DFT results

Task: estimate the DFT-PBEsol result for Al2GaInP4 (#8) (-4.5% (001) biaxial strain, out-of-plane dimension fixed).
Answer: E(ε) − E(0) 56.77 meV per atom and mean in-plane stress (negative in compression) -10.29 GPa